| crystal | symmetry | case | functional | remark | result |
|---|---|---|---|---|---|
| ZrGa2-type Al₂Ti | - | (101) top surface, current along [10-1], single crystal with fully diffuse surfaces, with the a axis shorter than b | r2SCAN + a Boltzmann size-effect model | not checked against measurements; its bulk resistivity comes from a calculation that missed its lab check | electrical resistivity at T = 295 K for a square cross-section interconnect line with 5 nm width 60.6 μΩ-cm; electrical resistivity at T = 295 K for a square cross-section interconnect line with 10 nm width 38.6 μΩ-cm; electrical resistivity at T = 295 K for a square cross-section interconnect line with 20 nm width 27.4 μΩ-cm |
| moly disilicide(112) surface | I4/mmm, no. 139 | C11b structure, 15.7 Å slab, relaxed in the 1×1 cell, cut between atomic planes 0.67 Å apart, with Si outermost on both sides, for the Si atom 1.91 Å below the outermost atom | r2SCAN meta-GGA | - | outward displacement from the ideal bulk position 0.10 Å; in-plane shift Δr∥ from the bulk lattice site 0.03 Å; net Bader charge 0.02 e; shortest Si-Mo interatomic distance 2.484 Å |